DFT results

r2SCAN with a full core hole gives an O atom (neighbours Ga at 1.85 Å (which has 4 O), In at 2.08 Å (6 O), In at 2.14 Å (5 O), In at 2.59 Å (5 O)) in amorphous InGaZnO_x (In/Ga/Zn molar ratio 3/1/1) (pristine, quenched model 8, 1 eV broadening, energies calibrated against the measured ZnO peak) (remark: such values missed their lab check; a learned potential made the glass) a photon energy at which the O K-edge absorption cross section first reaches 0.25 Mb of 532.38 eV, a centre of gravity of the oxygen K-edge X-ray absorption spectrum over 528–548 eV of 538.38 eV, an O K-edge XAS peak position (1st of 2 peaks) of 534.1 eV and an energy position of oxygen K-edge XANES peak 2 of 2 of 537.5 eV.